low-density amorphous structure of InGaZnO$_4$ at 5.53 grams per cubic centimetre, In atom (bonded to 5 O and 1 H; to 6 O without the defect; 1.92 Å from the defect) at an O vacancy holding two H (charge 0; as two H on metals; the missing O was bonded to 2 In and 1 Zn; nearest metals In at 2.0 Å, Zn at 2.1 Å, In at 2.1 Å, Zn at 3.6 Å and Zn at 3.6 Å) by r2SCAN (remark: such values missed their lab check, which had only other elements; a learned potential made the glass) => ¹¹⁵In quadrupolar coupling constant C_Q -125 MHz, quadrupole asymmetry parameter η 0.67
amorphous In-Ga-Zn oxide (In:Ga:Zn = 1:1:2), In atom (bonded to 5 O at 2.04 to 2.20 Å) (the lower in coupling of 2 such), defect-free, quenched sample 5 by HSE06 on r²SCAN geometries (remark: such values missed their lab check, which had only other elements; a learned potential made the glass) => ¹¹⁵In quadrupolar coupling constant C_Q -242 MHz
In$_2$O$_3$ in the amorphous phase, In atom (bonded to 5 O; to 6 O without the defect; 3.22 Å from the defect) at interstitial H (charge -1; as H on metal; nearest metals In at 1.8 Å, In at 2.3 Å, In at 2.5 Å, In at 2.5 Å and In at 3.2 Å) by LAK on r²SCAN geometries (remark: such values missed their lab check, which had only other elements; a learned potential made the glass; usually not the lowest form at this charge) => ¹¹⁵In quadrupolar coupling constant C_Q 191 MHz
a-In–Ga–Zn–O with cation ratio In:Ga:Zn = 10:1:1, In atom (bonded to 6 O at 2.08 to 2.63 Å), defect-free, quenched sample 2 by HSE06 on r²SCAN geometries (remark: such values missed their lab check, which had only other elements; a learned potential made the glass) => ¹¹⁵In quadrupolar coupling constant C_Q -214 MHz